Simulation summary

1. orthorhombic Sn2Mg5Ca (space group Immm): r2SCAN formation energy -0.26 eV per atom
2. tetragonal Ga2CuCr (space group P4/mmm): r2SCAN formation energy -0.07 eV per atom
3. monoclinic NpScKCl6 (space group C2/c): r2SCAN+U formation energy -2.29 eV per atom
4. monoclinic Sr2Zn3P2O14Te2 (space group P21/c): r2SCAN formation energy -2.19 eV per atom